Simulation summary

| Crystal | Case | Theory | Remark | Result |
|---|---|---|---|---|
| Hf2Ga on GaN(10-10) | - | r2SCAN with HSE06 band edges | this method failed its lab check | ΦBn 0.53 eV; ΦBp 2.62 eV |
| P42/mnm ZnF2(110) on F-43m GaP(110) | - | r2SCAN+rVV10 | - | work of separation per unit area 1.00 J/m²; shortest interatomic distance across the interface 1.88 Å; interfacial dipole energy 0.65 eV |
| crystalline Nb3Ni/ZrO2, with 7 O/nm² at the interface | - | r2SCAN | a learned potential made the glass; this method failed its lab check | eWF 3.741 eV |
| As in place of Si at the interface of CoSi2(111) on Si(111), type A | 0.65×10¹⁴ per cm² | r2SCAN | an idealized interface; this method failed its lab check | dopant-induced shift of the electron Schottky barrier -0.08 eV |
| germanium replacing silicon at the interface between type-B NiSi2(111) and Si(111) | 1.95×10¹⁴ atoms/cm² | HSE06 | an idealized interface; the same calculation in r2SCAN failed its lab check | energy change on moving the impurity from bulk silicon to the interface -0.01 eV; interfacial segregation energy relative to bulk NiSi2 -0.39 eV; ΔE for impurity transfer (bulk Si → bulk NiSi2) 0.39 eV; dopant-induced shift of the electron Schottky barrier -0.02 eV |
| InGaP2(001) (P-4m2) [zincblende (100)] with a ZnSnAs2(100) (I-42d) overlayer, fit 4 | - | r2SCAN+rVV10 with dielectric-dependent hybrid r2SCAN band edges | not checked against measurements | ΔEv (ZnSnAs2 relative to InGaP2) 0.53 eV; ΔEc (ZnSnAs2 relative to InGaP2) -0.74 eV |
| Zr2Si on AlP(001) | - | r2SCAN | - | energy per unit interface area 0.55 J/m² |
| GdB6 on 3C-SiC(110) | - | r2SCAN | - | energy per unit interface area 2.06 J/m² |
| NiSi on 6H-SiC(000-1) | - | r2SCAN with HSE06 band edges | this method failed its lab check | ΦBn 1.48 eV; ΦBp 1.43 eV |
| Al substituting for Si at the Si(111)/SiO2 interface (abrupt model) | 1.95×10¹⁴ atoms/cm² | HSE06 | a nearly equal site gives another shift; this method puts another site lower; energies inside the insulator are largely the cost of charging the slab; a lone dopant may differ; an idealized interface; this method failed its lab check | E(Si site, interior of Si) − E(main interface site) 0.64 eV; total energy with the impurity replacing Si in the first atomic layer of Si minus that with it at the main interface site -0.07 eV; energy difference between the Si-substitutional interface site and the main interface site (former minus latter) 0.00 eV |
| TiCr2 on ZnO(0001) | - | r2SCAN | - | energy per unit interface area -2.36 J/m² |
| MgZnO (25% Mg)–MgZnO (12.5% Mg) heterointerface (substrate: Mg0.375Zn0.625O(0001)) | - | HSE06 with spin–orbit coupling | - | ΔEc (Mg0.125Zn0.875O relative to Mg0.25Zn0.75O) -0.187 eV; calculated Eg(Mg0.25Zn0.75O) 3.037 eV; calculated Eg(Mg0.125Zn0.875O) 2.743 eV |
| VPd3 on 3C-SiC(110) | - | r2SCAN with HSE06 band edges | this method failed its lab check | ΦBn 0.67 eV; ΦBp 1.55 eV |
| H as an interstitial at the interface of NiSi2(111) on Si(111), type B | 1.95×10¹⁴ per cm² | r2SCAN | another sort of site lies lower; an idealized interface; this method failed its lab check | ΔE (main interface site → interstitial site in Si interior) 1.26 eV; ΔE (main interface site → interfacial interstitial site) 0.00 eV; interstitial site energy in the bulk-like region of NiSi2, referenced to the main interfacial site 1.39 eV; energy at the Si site in bulk NiSi2 relative to the main interface site 0.59 eV |
| ZrMo2 on AlGaN2(000-1) | - | r2SCAN | - | energy per unit interface area -0.07 J/m² |
| VSi2 on Si(001), with interfacial Sb | - | r2SCAN with HSE06 band edges | this method failed its lab check | ΦBn 0.54 eV; ΦBp 0.58 eV |
| La dopant on the interfacial Ti site of the TiSi(010)/Si(110) contact | 1.59×10¹⁴ atoms/cm² | r2SCAN | a lone dopant may differ; an idealized interface; this method failed its lab check | ΦBn 0.14 eV; p-type Schottky barrier height 0.64 eV |
| LaScO3–KTa0.75Nb0.25O3 heterointerface (substrate: KTa0.75Nb0.25O3(001)) | - | a dielectric-dependent hybrid with spin–orbit coupling | - | ΔEv (LaScO3 relative to KTa0.75Nb0.25O3) 0.003 eV; calculated Eg(LaScO3) 6.200 eV; calculated Eg(KTa0.75Nb0.25O3) 3.450 eV |
| LaSeF(10-10) (P63/mmc) covered by MoP(10-11) (P-6m2) | - | r2SCAN+rVV10 with HSE06 band edges | this method failed a lab check: a barrier's change between two metals on one substrate | ΦBn 0.69 eV; ΦBp 1.75 eV |
| Mo3Ga on c-BN(001) | - | r2SCAN | - | energy per unit interface area 4.25 J/m² |
| amorphous Y0.6Ti0.4O1.7 on SiGe | - | dielectric-dependent PBE0 | a learned potential made the glass; this method failed its lab check | calculated forbidden gap width of the dielectric 5.473 eV |
| Si/Ta0.9Al0.1O2.4 interface | - | r2SCAN with hybrid band edges | a learned potential made the glass; this method failed its lab check | electron barrier height 0.734 eV; hole barrier height 3.897 eV |
| β-Al0.75In0.5Ga0.75O3–β-(Al0.25Ga0.75)2O3 heterointerface (substrate: β-(Al0.25Ga0.75)2O3(001)) | - | a dielectric-dependent hybrid with spin–orbit coupling | this method failed a lab check: barrier for holes | ΔEv (β-Al0.75In0.5Ga0.75O3 relative to β-(Al0.25Ga0.75)2O3) 0.167 eV |
| MoO3(100) (Pnma) with a BiO2(100) (C2/c) overlayer | - | r2SCAN+rVV10 with HSE06 band edges | - | ΔEv (BiO2 relative to MoO3) 2.18 eV; ΔEc (BiO2 relative to MoO3) 1.29 eV |
| Zr5Ge3(10-10) (P63/mcm) on top of SrTiO3(110) (Pm-3m) | - | r2SCAN+rVV10 | - | shortest interatomic distance across the interface 2.10 Å; interfacial dipole energy -0.04 eV |
| La2SiO5(−101)/W(110) interface | - | r2SCAN+rVV10 with HSE06 band edges | - | ΦBn 2.40 eV |
| Sb(0001) on TaSi2(0001) (C40 structure) | - | r2SCAN+rVV10 | - | interface separation energy 1.15 J/m²; contact angle 0 °; interlayer distance at the interface 2.41 Å |
| Ti3Se4(11-20) (P63/m) on top of IrGe(101) (Pnma) | - | r2SCAN+rVV10 | - | work of separation per unit area 1.32 J/m²; shortest interatomic distance across the interface 2.38 Å; contact potential difference V_CPD -0.51 eV |
| WGe2 on InGaP2(001) | - | r2SCAN with HSE06 band edges | this method failed a lab check: a barrier's change between two contacts on one III–V crystal; this method failed a lab check: a barrier's change between two nitrides or other such compounds on Si or Ge | ΦBn 0.85 eV; ΦBp 0.88 eV |
| YPd3(100) (Pm-3m) on top of V3Si(100) (Pm-3n) | - | r2SCAN+rVV10 | - | work of separation per unit area 4.36 J/m²; shortest interatomic distance across the interface 2.31 Å; contact potential difference V_CPD 1.01 eV |
| amorphous Al0.6Be0.4O1.3 on 4H-SiC | - | r2SCAN with hybrid band edges | a learned potential made the glass | hole barrier height 3.153 eV |
| Amm2 BaTiO3(010) on F-43m CdTe(110) | - | r2SCAN+rVV10 with HSE06 band edges | - | ΔEv (BaTiO3 relative to CdTe) -2.09 eV; ΔEc (BaTiO3 relative to CdTe) 0.13 eV |